Calculated properties

formula	method	TS bond distance of the cleaving N–N bond [Å]	ν‡ (magnitude of the imaginary frequency, fixed slab) [cm⁻¹]	total net Bader charge of the adsorbed species in the TS geometry [e]	E<sub>ZPE</sub>(TS) − E<sub>ZPE</sub>(IS) [eV]
reaction N2* → 2 N* on Mo/Si-terminated tetragonal MoSi2(110)	rev-vdW-DF2	1.88	503	-2.52	-0.06